Compound, Space group, Case, Method, Remark, Result
Ir₅Rh₃, "P4/mmm, No. 123", "Ag-on-Rh substitution (site 2 of 2), with 16.7% silver", revTPSS, -, density of states within about 0.4 eV of the Fermi level 1.132 states/eV per atom
Rh₄Sn₅, "Fmmm, No. 69", "neutral Sn antisite on the Rh site (site 3 of 3), supercell of 36 atoms", r²SCAN, -, density of states within about 0.4 eV of the Fermi level 0.355 states/eV per atom
Mn₃Au₄, "I4/mmm, No. 139", -, GGA-PBEsol, not the ground state, density of states within about 0.4 eV of the Fermi level 0.586 states/eV per atom; spin polarisation near the Fermi level -36.21 %; largest spin moment on one atom 3.854 μB
Ti₂Ir₂Co₂ZnIn, "P-4m2, No. 115", "Cd-on-Zn substitution, 1 in every 4 substituted", r²SCAN, -, density of states within about 0.4 eV of the Fermi level 0.417 states/eV per atom; spin polarisation near the Fermi level 27.68 %; net spin moment of the cell 5.277 μB; largest spin moment on one atom 1.306 μB
IrNiCu₂Al₄, "Cmm2, No. 35", "neutral Ir antisite on the Ni site, supercell of 32 atoms", MS-PBEl, -, density of states within about 0.4 eV of the Fermi level 0.240 states/eV per atom
V₅B₂P, "I4/mcm, No. 140", "neutral interstitial H, supercell of 32 atoms", vdW-DF-cx, -, density of states within about 0.4 eV of the Fermi level 0.383 states/eV per atom
Sc₅TiIn₆, "Immm, No. 71", -, HSE, -, density of states within about 0.4 eV of the Fermi level 0.375 states/eV per atom; spin polarisation near the Fermi level 29.09 %; largest spin moment on one atom 1.572 μB
Pt₂S₂SeTe, "P3m1, No. 156", -, HSE06+D3(BJ), -, density of states within about 0.4 eV of the Fermi level 0.139 states/eV per atom
super-Cmcm InSb, -, "Cu-on-In substitution (site 2 of 2), 1 in every 12 substituted", GGA-PBEsol, -, density of states within about 0.4 eV of the Fermi level 0.403 states/eV per atom
ScPd₅Si, "P4/mmm, No. 123", "In-on-Si substitution, 1 in every 4 substituted", BEEF-vdW, -, density of states within about 0.4 eV of the Fermi level 0.260 states/eV per atom
CrPt₂Pd, "P4/mmm, No. 123", "Co-on-Cr substitution, 1 in every 8 substituted", HSE12s, -, density of states within about 0.4 eV of the Fermi level 0.606 states/eV per atom; spin polarisation near the Fermi level -0.90 %; net spin moment of the cell 31.54 μB; largest spin moment on one atom 3.654 μB
AuAg₅, "P-62m, No. 189", "Zn-on-Ag substitution (next to 9 Ag and 3 Au), 1 in every 30 substituted", SOGGA, doubtful, density of states within about 0.4 eV of the Fermi level 0.298 states/eV per atom
MgZr₆Al, "P4/mmm, No. 123", "Mn-on-Mg substitution, 1 in every 4 substituted", BLYP, -, density of states within about 0.4 eV of the Fermi level 1.053 states/eV per atom; spin polarisation near the Fermi level -1.03 %; largest spin moment on one atom 3.585 μB
Sc₄RuRh₂Sn, "R-3m, No. 166", "neutral Sc antisite on the Ru site, supercell of 32 atoms", GGA-PBEsol, -, density of states within about 0.4 eV of the Fermi level 0.674 states/eV per atom
WMo2CrN4, P3m1, "Sn substituting for Cr (site 1 of 2), 16.7% Sn", r²SCAN, doubtful: this method may have relaxed the cell to another structure than the given one, density of states within about 0.4 eV of the Fermi level 0.311 states/eV per atom; spin polarisation near the Fermi level 5.16 %; net spin moment of the cell 15.18 μB; largest spin moment on one atom 3.035 μB
Sc4Ni2ZnGa, R-3m, "Li substituting for Ni, 1 in 8", optPBE-vdW, -, density of states within about 0.4 eV of the Fermi level 0.746 states/eV per atom